{"formula": "hydroxylated monoclinic HfO2(-111), with 2.3 terminal OH and 2.3 bridging OH per nm², after adding 6.1 HF per nm²", "case": "one impact of a neutral 25 eV Ar atom, incident along the normal, aimed at a point 0.1 Å from the highest Hf atom, on a line that passes 1.56 Å from H 0.9 Å above the top and 1.62 Å from H 0.8 Å above the top, slab at 0 K, depths below the host's highest atom, negative above it", "xc": "r2SCAN molecular dynamics", "remark": "one trajectory, not a mean", "instantaneous separation r between the projectile and its nearest neighbour at 42.8 fs [Å]": 2.31, "instantaneous separation r between the projectile and its nearest neighbour at 58.7 fs [Å]": 2.15, "instantaneous separation r between the projectile and its nearest neighbour at 96.1 fs [Å]": 2.34, "instantaneous separation r between the projectile and its nearest neighbour at 160.9 fs [Å]": 2.22, "instantaneous separation r between the projectile and its nearest neighbour at 282.1 fs [Å]": 3.50, "instantaneous separation r between the projectile and its nearest neighbour at 362.7 fs [Å]": 3.22}